Relaxed structures from a DFT study of these cases:
- an O vacancy with added NH near the interface of nitrided SiO2 on the polar faces of 4H-SiC
- an O vacancy near the interface of nitrided SiO2 on the polar faces of 4H-SiC

They can include metastable forms and reference structures, such as a clean host or a free molecule. Learned potentials proposed many of the starting structures, and made any amorphous part.

A periodic cell (C83H4N14O61Si122, charge -4), relaxed in r2SCAN:
284
Lattice="11.0972 0 0 -0.4268 11.089 0 -0.4669 -0.38 26.8402" pbc="T T T"
C 7.983 0.691 0.541
C 2.007 2.053 0.721
C 3.277 7.284 0.706
C 0.195 7.939 0.696
C 10.112 2.941 0.802
C 6.333 6.508 0.765
N 5.389 9.549 0.849
N 4.985 1.388 0.904
C 1.211 5.046 0.864
N 8.356 8.789 0.895
N 2.442 10.244 0.94
N 10.536 10.96 0.898
N 7.075 3.596 0.97
N 4.179 4.285 0.975
N 9.243 5.818 0.996
Si 9.714 1.139 1.307
Si 5.016 7.847 1.28
Si 1.985 8.544 1.342
Si 10.033 9.282 1.306
Si 7.071 10.029 1.269
Si 1.563 0.312 1.377
Si 6.673 1.868 1.369
Si 3.744 2.584 1.364
Si 0.744 3.328 1.433
Si 8.763 4.121 1.446
Si 5.835 4.774 1.445
Si 2.933 5.517 1.438
Si 8.043 7.076 1.41
Si 4.155 10.762 1.377
Si -0.167 6.234 1.478
C 9.673 1.127 3.216
C 4.987 7.772 3.199
C 1.986 8.493 3.234
C 10.119 9.232 3.212
C 7.123 10.027 3.19
C 1.569 0.378 3.254
C 6.699 1.859 3.253
C 3.704 2.587 3.258
C 0.738 3.329 3.299
C 8.824 4.082 3.306
C 5.844 4.827 3.304
C 2.869 5.56 3.301
C -0.133 6.286 3.324
C 7.966 7.048 3.278
C 4.134 10.733 3.255
Si 8.835 10.476 3.848
Si 6.271 0.14 3.851
Si 3.281 0.863 3.887
Si 0.293 1.594 3.887
Si 8.397 2.353 3.878
Si 5.423 3.089 3.902
Si 2.45 3.824 3.917
Si 10.536 4.561 3.915
Si 7.551 5.32 3.916
Si 4.576 6.059 3.9
Si 1.58 6.785 3.896
Si 9.677 7.537 3.903
Si 6.704 8.298 3.86
Si 3.703 9.011 3.856
Si 0.718 9.739 3.87
C 6.284 0.135 5.77
C 3.297 0.873 5.788
C 0.308 1.608 5.784
C 8.421 2.347 5.781
C 5.433 3.09 5.793
C 2.451 3.832 5.803
C 10.556 4.565 5.802
C 7.562 5.32 5.803
C 4.581 6.063 5.793
C 1.593 6.789 5.795
C 9.694 7.534 5.793
C 6.7 8.282 5.769
C 3.72 9.002 5.767
C 0.735 9.737 5.774
C 8.844 10.484 5.757
Si 1.588 0.373 6.404
Si 9.697 1.113 6.4
Si 6.713 1.854 6.406
Si 3.727 2.597 6.42
Si 0.739 3.333 6.417
Si 8.839 4.078 6.406
Si 5.853 4.823 6.415
Si 2.876 5.562 6.418
Si -0.121 6.3 6.41
Si 7.981 7.049 6.41
Si 4.999 7.783 6.413
Si 2.017 8.513 6.411
Si 10.12 9.26 6.404
Si 7.135 10 6.399
Si 4.151 10.728 6.402
C 1.588 0.373 8.291
C 9.694 1.114 8.285
C 6.707 1.858 8.296
C 3.724 2.6 8.306
C 0.735 3.339 8.3
C 8.83 4.085 8.282
C 5.842 4.823 8.302
C 2.871 5.559 8.304
C -0.126 6.308 8.29
C 7.978 7.048 8.3
C 4.991 7.776 8.31
C 2.015 8.513 8.306
C 10.118 9.266 8.292
C 7.129 9.999 8.298
C 4.145 10.725 8.3
Si -0.116 -0.102 8.938
Si 7.991 0.634 8.941
Si 5 1.363 8.937
Si 2.019 2.093 8.928
Si 10.105 2.845 8.901
Si 7.123 3.59 8.925
Si 1.159 5.082 8.922
Si 9.264 5.811 8.923
Si 6.272 6.545 8.94
Si 0.298 8.036 8.932
Si 8.414 8.775 8.932
Si 5.425 9.495 8.942
Si 2.436 10.235 8.948
Si 4.141 4.326 8.954
Si 3.286 7.276 8.96
C -0.108 -0.091 10.835
C 7.997 0.64 10.836
C 4.997 1.357 10.823
C 2.017 2.092 10.803
C 10.094 2.852 10.757
C 7.118 3.596 10.799
C 1.153 5.096 10.793
C 9.26 5.819 10.803
C 6.27 6.543 10.835
C 0.286 8.046 10.812
C 8.415 8.785 10.824
C 5.422 9.478 10.84
C 4.138 4.325 10.861
C 3.275 7.26 10.872
C 2.436 10.226 10.853
Si 0.702 3.358 11.332
Si 8.841 4.085 11.432
Si 7.989 7.052 11.431
Si 1.596 0.383 11.504
Si 9.721 1.156 11.474
Si 6.706 1.879 11.45
Si 3.71 2.588 11.466
Si 5.858 4.815 11.475
Si 2.832 5.525 11.523
Si -0.135 6.314 11.461
Si 4.985 7.747 11.494
Si 1.98 8.493 11.481
Si 10.123 9.288 11.467
Si 7.128 10.007 11.457
Si 4.152 10.719 11.458
C 0.68 3.373 13.098
C 6.702 1.887 13.305
C 3.716 2.579 13.349
C 8.824 4.092 13.266
C -0.15 6.363 13.316
C 7.986 7.07 13.296
C 7.124 10.013 13.336
C 4.166 10.686 13.344
C 9.756 1.179 13.358
C 5.875 4.83 13.391
C 4.971 7.715 13.419
C 1.971 8.467 13.37
C 10.109 9.329 13.38
C 1.624 0.377 13.45
C 2.814 5.47 13.478
Si 7.636 5.328 13.903
Si 9.68 7.599 13.92
Si 3.685 8.969 13.924
Si 6.287 0.171 13.951
Si 3.365 0.853 13.979
Si 0.412 1.777 13.988
Si 8.445 2.414 14.017
Si 5.438 3.106 13.972
Si 2.259 3.647 13.998
Si 10.554 4.576 13.997
Si 6.704 8.275 13.965
Si 0.723 9.732 14.047
Si 8.815 10.578 13.96
Si 4.539 5.956 14.061
Si 1.518 6.701 14.07
H 6.719 8.269 15.447
C 1.366 2.642 15.476
O 7.894 5.469 15.531
O 3.7 0.882 15.607
O 3.476 8.895 15.553
O 8.576 10.686 15.594
N 6.34 0.388 15.693
N 8.461 2.308 15.666
N 5.331 3.087 15.742
O 4.56 5.686 15.716
N 9.558 7.712 15.66
N 0.734 9.431 15.818
N 1.575 6.775 15.874
H 0.675 3.297 16.002
Si 8.001 0.828 16.18
H 1.921 2.046 16.19
Si 5.101 1.427 16.268
Si 2.11 8.413 16.286
Si 8.976 6.275 16.42
Si 5.006 4.471 16.717
Si -0.628 8.765 16.685
O 10.273 5.443 16.992
Si 0.571 6.256 17.212
O 6.103 5.142 17.733
O 8.147 6.836 17.687
O 7.913 0.7 17.784
O 3.915 3.917 17.844
O 0.062 7.724 17.751
O 2.605 8.416 17.82
O 9.745 9.668 17.836
O 4.904 1.49 17.897
Si 6.857 6.343 18.492
O 1.197 5.681 18.636
Si 3.999 2.56 18.729
O 5.907 7.641 18.734
O 0.26 0.637 18.835
O 2.508 1.971 18.96
Si 9.993 10.446 19.216
Si 7.623 0.33 19.284
Si 2.455 8.845 19.35
O 6.01 10.306 19.417
O 2.066 10.415 19.371
Si 1.706 0.729 19.56
Si 5.508 8.801 19.785
O 8.575 10.805 19.846
O 7.455 5.802 19.895
Si 0.687 6.382 20.032
O 3.917 8.764 20.031
O 7.415 1.705 20.123
O 10.145 6.217 20.136
O 1.426 7.846 20.119
O 4.611 2.76 20.212
O -0.369 9.791 20.556
Si 8.799 5.512 20.736
O 8.917 3.881 20.865
O 1.402 0.86 21.166
O 6.187 8.391 21.192
Si 7.91 2.685 21.321
O 1.188 5.651 21.397
Si 5.116 2.587 21.731
Si 0.2 10.662 21.822
O 6.536 3.363 21.88
O 5.44 1.051 22.157
O 8.538 6.13 22.2
O 7.57 10.392 22.175
O 8.638 1.81 22.479
Si 6.582 9.176 22.533
O 3.974 3.098 22.742
O 10.504 0.018 22.759
O 1.261 9.91 22.791
Si 8.949 0.306 23.005
Si 1.274 5.777 23.002
O 5.29 9.794 23.272
O 2.311 6.928 23.445
O 1.828 4.365 23.529
Si 7.712 6.58 23.495
O 7.323 8.138 23.478
Si 5.282 0.232 23.55
O 6.379 5.677 23.657
O -0.124 6.105 23.727
O 3.714 0.234 23.859
Si 3.17 3.641 24.033
Si 2.033 10.363 24.157
O 8.609 -0.007 24.566
O 4.57 7.294 24.634
O 6.151 0.864 24.771
O 4.188 4.659 24.762
Si 5.28 5.846 24.83
O 8.623 6.491 24.799
Si 2.98 7.518 24.791
O 2.588 9.062 24.905
O 2.62 2.515 25.046
O 1.494 0.127 25.111
Si 10.116 6.026 25.112
O -0.072 2.131 25.193
O 8.27 2.355 25.327
O 9.984 4.44 25.438
Si 7.61 0.853 25.545
Si 1.402 1.642 25.703
Si 9.729 2.89 25.841
O 2.518 6.704 26.112
O -0.305 7.136 26.108
O 6.105 5.869 26.198
H 0.795 4.673 26.615

A periodic cell (C83H4N14O61Si122, charge -2), relaxed in r2SCAN:
284
Lattice="11.0972 0 0 -0.4268 11.089 0 -0.4669 -0.38 26.8402" pbc="T T T"
C 7.983 0.7 0.542
C 2.024 2.056 0.711
C 3.282 7.285 0.695
C 0.203 7.944 0.683
C 10.127 2.936 0.795
C 6.337 6.511 0.753
N 5.001 1.376 0.919
C 1.212 5.055 0.861
N 8.371 8.782 0.882
N 5.401 9.563 0.861
N 2.445 10.247 0.937
N 10.54 10.967 0.894
N 7.091 3.606 0.967
N 4.189 4.282 0.969
N 9.246 5.821 1
Si 9.726 1.131 1.312
Si 5.024 7.849 1.282
Si 1.99 8.548 1.334
Si 10.042 9.286 1.299
Si 7.1 10.004 1.257
Si 1.573 0.322 1.364
Si 6.677 1.9 1.353
Si 3.754 2.586 1.366
Si 0.761 3.329 1.428
Si 8.773 4.133 1.433
Si 5.838 4.774 1.44
Si 2.94 5.511 1.43
Si 8.045 7.073 1.405
Si 4.135 10.756 1.363
Si -0.163 6.246 1.467
C 1.573 0.377 3.247
C 9.68 1.133 3.209
C 6.706 1.855 3.238
C 4.989 7.77 3.192
C 1.987 8.495 3.225
C 10.122 9.237 3.207
C 7.125 10.027 3.179
C 4.137 10.732 3.244
C 3.708 2.589 3.256
C 0.742 3.331 3.29
C 8.827 4.086 3.294
C 5.851 4.825 3.3
C 2.877 5.561 3.291
C -0.123 6.285 3.312
C 7.976 7.054 3.274
Si 8.833 10.487 3.849
Si 6.272 0.138 3.879
Si 3.283 0.868 3.897
Si 0.296 1.603 3.892
Si 8.403 2.351 3.893
Si 5.42 3.087 3.905
Si 2.448 3.826 3.92
Si 10.543 4.559 3.927
Si 7.553 5.325 3.926
Si 4.577 6.061 3.909
Si 1.587 6.784 3.911
Si 9.687 7.536 3.909
Si 6.695 8.296 3.861
Si 3.707 9.004 3.864
Si 0.718 9.738 3.878
C 8.831 10.483 5.747
C 6.271 0.136 5.77
C 3.285 0.872 5.784
C 0.296 1.607 5.776
C 8.407 2.35 5.777
C 5.423 3.09 5.787
C 2.441 3.832 5.797
C 10.544 4.567 5.798
C 7.553 5.321 5.799
C 4.572 6.062 5.788
C 1.584 6.789 5.792
C 9.685 7.535 5.787
C 6.689 8.282 5.761
C 3.708 9.003 5.761
C 0.724 9.738 5.769
Si 1.577 0.374 6.412
Si 9.685 1.113 6.405
Si 6.702 1.856 6.418
Si 3.718 2.598 6.426
Si 0.73 3.335 6.423
Si 8.83 4.08 6.417
Si 5.844 4.823 6.424
Si 2.867 5.561 6.427
Si -0.13 6.301 6.42
Si 7.973 7.05 6.418
Si 4.989 7.783 6.42
Si 2.007 8.513 6.421
Si 10.111 9.26 6.41
Si 7.124 9.999 6.408
Si 4.138 10.727 6.413
C 1.581 0.374 8.286
C 9.687 1.113 8.276
C 6.7 1.858 8.292
C 3.719 2.602 8.298
C 0.729 3.339 8.292
C 8.824 4.086 8.279
C 5.836 4.823 8.298
C 2.865 5.559 8.299
C -0.132 6.309 8.286
C 7.972 7.049 8.295
C 4.985 7.776 8.302
C 2.009 8.514 8.302
C 10.112 9.267 8.286
C 7.124 9.998 8.291
C 4.138 10.725 8.297
Si -0.122 -0.102 8.944
Si 7.986 0.634 8.945
Si 4.993 1.363 8.943
Si 2.015 2.092 8.932
Si 10.099 2.845 8.904
Si 7.117 3.59 8.932
Si 1.153 5.083 8.926
Si 9.259 5.811 8.93
Si 6.266 6.546 8.945
Si 0.292 8.037 8.939
Si 8.409 8.775 8.938
Si 5.419 9.494 8.947
Si 4.135 4.327 8.961
Si 3.28 7.275 8.966
Si 2.429 10.236 8.956
C -0.112 -0.091 10.831
C 7.993 0.64 10.83
C 4.992 1.357 10.82
C 2.014 2.09 10.797
C 10.089 2.851 10.751
C 7.113 3.596 10.795
C 1.149 5.097 10.788
C 9.255 5.819 10.801
C 6.266 6.543 10.831
C 0.282 8.047 10.809
C 8.411 8.785 10.82
C 5.418 9.478 10.835
C 4.134 4.325 10.857
C 3.271 7.26 10.867
C 2.431 10.226 10.85
Si 0.698 3.357 11.33
Si 8.837 4.085 11.435
Si 7.984 7.053 11.435
Si 1.591 0.384 11.509
Si 9.717 1.156 11.477
Si 6.702 1.879 11.454
Si 3.705 2.589 11.47
Si 5.854 4.816 11.48
Si 2.829 5.525 11.527
Si -0.14 6.312 11.467
Si 4.981 7.747 11.499
Si 1.975 8.494 11.485
Si 10.118 9.288 11.473
Si 7.124 10.007 11.461
Si 4.147 10.719 11.462
C 0.678 3.369 13.09
C 6.697 1.887 13.302
C 3.711 2.579 13.346
C 8.818 4.09 13.263
C -0.154 6.362 13.318
C 7.981 7.07 13.294
C 7.119 10.014 13.334
C 4.162 10.687 13.34
C 1.619 0.377 13.448
C 9.751 1.178 13.354
C 5.872 4.83 13.388
C 4.966 7.715 13.414
C 1.967 8.468 13.366
C 10.104 9.329 13.377
C 2.81 5.471 13.474
Si 7.632 5.328 13.905
Si 9.674 7.601 13.925
Si 3.68 8.97 13.924
Si 6.282 0.172 13.956
Si 3.361 0.853 13.982
Si 0.406 1.778 13.989
Si 8.44 2.413 14.018
Si 5.434 3.107 13.976
Si 2.253 3.648 13.998
Si 10.552 4.57 13.975
Si 6.698 8.276 13.967
Si 8.81 10.578 13.961
Si 4.535 5.956 14.064
Si 1.517 6.704 14.073
Si 0.719 9.731 14.051
H 6.71 8.269 15.448
C 1.359 2.646 15.474
O 7.899 5.469 15.527
O 3.471 8.899 15.549
O 3.697 0.883 15.605
O 8.573 10.687 15.592
N 6.338 0.39 15.693
N 8.46 2.307 15.663
N 5.326 3.088 15.74
O 4.558 5.686 15.713
N 9.55 7.716 15.659
N 0.73 9.43 15.814
N 1.578 6.777 15.869
H 0.671 3.294 16.012
Si 8 0.829 16.184
H 1.918 2.046 16.182
Si 5.097 1.427 16.271
Si 2.109 8.416 16.288
Si 8.977 6.275 16.423
Si 5.004 4.473 16.72
Si -0.631 8.765 16.687
O 10.285 5.438 16.958
Si 0.575 6.254 17.207
O 6.105 5.141 17.73
O 8.159 6.822 17.699
O 0.059 7.718 17.746
O 7.913 0.702 17.787
O 3.911 3.918 17.842
O 2.602 8.419 17.82
O 9.743 9.668 17.836
O 4.902 1.491 17.898
Si 6.861 6.336 18.496
O 1.2 5.676 18.627
Si 3.998 2.564 18.73
O 5.917 7.638 18.733
O 0.266 0.632 18.844
O 2.511 1.973 18.976
Si 9.995 10.444 19.217
Si 7.626 0.327 19.287
Si 2.461 8.842 19.352
O 6.014 10.303 19.424
O 2.072 10.412 19.384
Si 1.712 0.726 19.567
Si 5.511 8.797 19.781
O 7.456 5.796 19.903
O 8.579 10.806 19.853
Si 0.695 6.378 20.023
O 3.921 8.755 20.031
O 7.418 1.7 20.135
O 10.154 6.211 20.137
O 1.431 7.84 20.12
O 4.62 2.771 20.211
O -0.372 9.78 20.559
Si 8.808 5.508 20.731
O 8.928 3.878 20.874
O 1.407 0.848 21.177
O 6.186 8.385 21.195
Si 7.921 2.683 21.322
O 1.203 5.642 21.39
Si 5.128 2.589 21.723
Si 0.201 10.649 21.818
O 6.548 3.354 21.897
O 5.431 1.048 22.155
O 8.555 6.13 22.202
O 7.565 10.395 22.184
O 8.65 1.811 22.492
Si 6.58 9.173 22.528
O 3.991 3.101 22.748
O 10.513 0.003 22.774
O 1.256 9.892 22.799
Si 8.96 0.303 22.994
Si 1.295 5.771 22.986
O 5.292 9.789 23.284
O 2.345 6.912 23.443
Si 5.273 0.225 23.537
O 1.834 4.362 23.545
Si 7.723 6.589 23.482
O 7.324 8.143 23.485
O 6.39 5.683 23.661
O -0.096 6.114 23.728
O 3.711 0.221 23.876
Si 3.187 3.645 24.026
Si 2.029 10.348 24.152
O 8.62 0.004 24.572
O 4.586 7.303 24.689
O 6.136 0.864 24.775
O 4.196 4.665 24.777
Si 5.293 5.847 24.825
O 8.632 6.501 24.797
Si 2.989 7.515 24.787
O 2.572 9.05 24.927
O 1.5 0.12 25.124
O 2.644 2.52 25.058
Si 10.126 6.037 25.088
O -0.057 2.145 25.203
O 8.267 2.362 25.343
Si 7.598 0.859 25.51
O 9.99 4.455 25.456
Si 1.421 1.642 25.679
Si 9.732 2.9 25.819
O 2.523 6.695 26.116
O -0.297 7.14 26.11
O 6.126 5.854 26.203
H 0.792 4.68 26.612

A periodic cell (C83H4N14O61Si122), relaxed in r2SCAN:
284
Lattice="11.0972 0 0 -0.4268 11.089 0 -0.4669 -0.38 26.8402" pbc="T T T"
C 7.988 0.702 0.545
C 2.029 2.059 0.712
C 3.289 7.288 0.691
C 0.211 7.948 0.681
C 10.132 2.939 0.794
C 6.343 6.515 0.751
N 5.008 1.379 0.921
C 1.218 5.058 0.861
N 8.377 8.787 0.883
N 5.408 9.567 0.863
N 2.453 10.251 0.938
N 10.546 10.972 0.894
N 7.098 3.608 0.968
N 4.196 4.285 0.969
N 9.253 5.824 1.001
Si 9.732 1.136 1.307
Si 6.683 1.903 1.349
Si 5.03 7.853 1.277
Si 1.997 8.552 1.327
Si 10.049 9.289 1.291
Si 7.106 10.008 1.252
Si 1.579 0.325 1.358
Si 3.76 2.589 1.359
Si 0.767 3.333 1.423
Si 8.78 4.136 1.427
Si 5.845 4.777 1.433
Si 2.947 5.515 1.424
Si 8.052 7.077 1.399
Si 4.142 10.759 1.358
Si -0.155 6.25 1.462
C 1.581 0.38 3.247
C 9.687 1.135 3.21
C 6.713 1.858 3.24
C 4.997 7.774 3.194
C 1.996 8.498 3.225
C 10.129 9.24 3.205
C 7.132 10.03 3.182
C 4.145 10.735 3.246
C 3.716 2.593 3.256
C 0.749 3.335 3.289
C 8.834 4.089 3.295
C 5.859 4.829 3.298
C 2.886 5.565 3.291
C -0.116 6.289 3.313
C 7.983 7.058 3.274
Si 8.841 10.488 3.842
Si 6.28 0.142 3.875
Si 3.29 0.871 3.888
Si 0.303 1.606 3.882
Si 8.41 2.354 3.886
Si 5.429 3.091 3.896
Si 2.457 3.83 3.91
Si 10.55 4.563 3.918
Si 7.56 5.33 3.917
Si 4.587 6.064 3.901
Si 1.594 6.788 3.903
Si 9.693 7.54 3.901
Si 6.702 8.299 3.855
Si 3.713 9.008 3.859
Si 0.725 9.74 3.869
C 8.839 10.482 5.749
C 6.279 0.14 5.777
C 3.294 0.876 5.783
C 0.304 1.609 5.773
C 8.415 2.353 5.779
C 5.436 3.096 5.785
C 2.451 3.836 5.793
C 10.552 4.572 5.797
C 7.561 5.327 5.798
C 4.584 6.066 5.789
C 1.591 6.793 5.793
C 9.692 7.539 5.787
C 6.698 8.285 5.765
C 3.715 9.006 5.768
C 0.731 9.738 5.768
Si 1.585 0.373 6.393
Si 9.693 1.112 6.388
Si 6.71 1.862 6.411
Si 3.731 2.603 6.407
Si 0.739 3.338 6.403
Si 8.837 4.087 6.402
Si 5.855 4.827 6.416
Si 2.88 5.566 6.41
Si -0.124 6.307 6.404
Si 7.982 7.053 6.412
Si 4.998 7.787 6.412
Si 2.011 8.516 6.416
Si 10.121 9.261 6.405
Si 7.132 10.001 6.4
Si 4.145 10.732 6.407
C 1.588 0.369 8.274
C 9.693 1.109 8.268
C 6.71 1.867 8.302
C 3.737 2.607 8.287
C 0.74 3.341 8.284
C 8.831 4.094 8.275
C 5.852 4.826 8.306
C 2.882 5.567 8.29
C -0.128 6.314 8.282
C 7.984 7.05 8.305
C 4.996 7.782 8.305
C 2.01 8.516 8.315
C 10.123 9.265 8.3
C 7.13 9.999 8.296
C 4.144 10.732 8.306
Si -0.113 -0.1 8.929
Si 7.99 0.634 8.93
Si 5.002 1.371 8.937
Si 2.038 2.083 8.883
Si 10.098 2.842 8.862
Si 7.135 3.597 8.932
Si 4.148 4.332 8.944
Si 1.167 5.1 8.886
Si 9.272 5.812 8.925
Si 6.276 6.551 8.94
Si 0.296 8.028 8.946
Si 8.416 8.778 8.935
Si 5.424 9.5 8.942
Si 2.434 10.24 8.95
Si 3.292 7.284 8.952
C 2.049 2.074 10.745
C 10.091 2.842 10.712
C 1.169 5.113 10.748
C -0.105 -0.09 10.835
C 7.992 0.64 10.828
C 4.999 1.373 10.834
C 7.142 3.604 10.829
C 9.276 5.812 10.826
C 6.279 6.551 10.837
C 8.418 8.787 10.83
C 5.417 9.49 10.843
C 4.151 4.334 10.855
C 3.283 7.277 10.861
C 0.284 8.027 10.856
C 2.428 10.236 10.863
Si 0.736 3.34 11.149
Si 9.712 1.15 11.437
Si 6.707 1.879 11.447
Si 8.871 4.076 11.43
Si 7.994 7.056 11.435
Si 1.593 0.401 11.499
Si 3.708 2.605 11.461
Si 5.869 4.828 11.479
Si 2.849 5.547 11.489
Si -0.117 6.286 11.483
Si 4.99 7.758 11.493
Si 1.989 8.503 11.487
Si 10.121 9.289 11.475
Si 7.122 10.006 11.453
Si 4.145 10.732 11.463
C 0.74 3.335 12.875
C 9.726 1.181 13.335
C 6.694 1.891 13.32
C 8.911 4.074 13.34
C 8.001 7.068 13.302
C 7.112 10.016 13.339
C 3.692 2.616 13.371
C 5.908 4.838 13.397
C 2.829 5.51 13.43
C -0.123 6.266 13.44
C 4.971 7.73 13.417
C 1.972 8.494 13.374
C 10.114 9.323 13.387
C 4.141 10.719 13.355
C 1.594 0.424 13.493
Si 0.358 1.844 13.897
Si 8.417 2.391 13.939
Si 2.218 3.742 13.89
Si -0.368 4.399 13.888
Si 7.667 5.341 13.922
Si 3.688 8.991 13.934
Si 6.262 0.167 13.952
Si 3.336 0.893 14.008
Si 5.425 3.133 13.995
Si 9.679 7.595 13.957
Si 6.701 8.273 13.972
Si 8.802 10.565 13.95
Si 4.555 5.97 14.06
Si 1.571 6.742 14.083
Si 0.72 9.752 14.073
C 0.735 3.311 15.195
O 7.959 5.462 15.541
H 6.714 8.264 15.453
O 3.635 0.966 15.635
O 3.491 8.944 15.559
O 8.538 10.724 15.585
N 6.3 0.412 15.696
N 8.379 2.278 15.655
O 4.548 5.69 15.704
N 9.508 7.79 15.672
N 5.346 3.11 15.754
N 0.74 9.439 15.825
N 1.629 6.803 15.866
Si 7.918 0.741 16.235
H 8.981 2.865 16.214
Si 5.053 1.468 16.296
H 0.73 3.288 16.286
Si 2.136 8.445 16.3
Si 8.98 6.343 16.436
Si 5.001 4.498 16.736
O 10.344 5.451 16.713
Si -0.62 8.79 16.704
Si 0.607 6.263 17.18
O 6.125 5.168 17.711
O 0.026 7.691 17.728
O 7.91 0.772 17.819
O 3.912 3.936 17.846
O 8.21 6.791 17.756
O 2.593 8.427 17.829
O 9.765 9.701 17.838
O 4.902 1.518 17.914
Si 6.87 6.342 18.53
O 1.156 5.654 18.604
O 5.944 7.659 18.724
Si 3.996 2.589 18.761
O 0.27 0.656 18.856
O 2.513 1.989 18.986
Si 10.012 10.461 19.239
Si 7.62 0.34 19.332
Si 2.459 8.85 19.369
O 6.011 10.316 19.399
O 2.072 10.421 19.382
Si 1.719 0.739 19.588
Si 5.518 8.807 19.787
O 8.579 10.803 19.84
O 7.441 5.783 19.928
Si 0.68 6.367 20.025
O 3.928 8.754 20.024
O 10.14 6.201 20.115
O 1.42 7.83 20.093
O 7.426 1.715 20.159
O 4.637 2.801 20.222
O -0.36 9.791 20.565
Si 8.804 5.51 20.758
O 8.931 3.883 20.887
O 1.416 0.855 21.191
O 6.205 8.405 21.188
Si 7.925 2.694 21.361
O 1.194 5.642 21.386
Si 5.13 2.604 21.745
Si 0.212 10.655 21.839
O 6.552 3.367 21.92
O 5.433 1.058 22.155
O 8.566 6.151 22.213
O 7.569 10.413 22.178
O 8.661 1.818 22.512
Si 6.588 9.187 22.534
O 3.983 3.11 22.75
O 10.516 0.005 22.779
O 1.268 9.89 22.804
Si 8.965 0.305 23.011
Si 1.294 5.776 22.99
O 5.292 9.797 23.273
O 2.345 6.919 23.437
Si 5.274 0.233 23.54
O 1.833 4.369 23.545
Si 7.728 6.604 23.497
O 7.334 8.158 23.487
O 6.397 5.694 23.66
O -0.1 6.121 23.723
O 3.713 0.228 23.876
Si 3.184 3.654 24.035
Si 2.037 10.35 24.163
O 8.62 -0.003 24.581
O 4.59 7.308 24.683
O 6.139 0.868 24.776
O 4.201 4.67 24.777
Si 5.297 5.853 24.824
O 8.637 6.514 24.81
Si 2.994 7.517 24.784
O 2.58 9.053 24.934
O 1.502 0.122 25.127
O 2.646 2.527 25.064
Si 10.131 6.042 25.09
O -0.055 2.147 25.202
O 8.271 2.362 25.344
Si 7.6 0.862 25.514
O 9.993 4.46 25.455
Si 1.422 1.646 25.677
Si 9.736 2.904 25.816
O 2.531 6.694 26.113
O -0.284 7.142 26.11
O 6.132 5.86 26.201
H 0.798 4.684 26.611
